gallium nitride, nearest-neighbor Zn_Ga–Sc_Ga pair, charge 0, spin 1/2, about Cs symmetry, nucleus: Ga with 4 N at 1.91 to 1.95 Å, 3.82 Å from the atom with the most spin, mean of 2 alike by HSE06 (remark: the isotropic part lacks core polarization) => isotropic hyperfine parameter a(⁶⁹Ga) -16.2 MHz, b(⁶⁹Ga) (axial hf term, A∥ = a + 2b) -0.28 MHz
beta-gallium oxide [C2/m], nearest-neighbor Fe_Ga–F_O pair, charge +1, spin 5/2, on the O site with 3 Ga at a mean 1.91 Å and the Ga site with 6 O at a mean 2.00 Å, about C1 symmetry, nucleus: Ga with 4 O at 1.83 to 1.86 Å, 3.35 Å from the atom with the most spin by DD-PBE0 on HSE06 geometries (remark: the isotropic part lacks core polarization) => isotropic hyperfine parameter a(⁶⁹Ga) 6.34 MHz, b(⁶⁹Ga) (axial hf term, A∥ = a + 2b) 0.87 MHz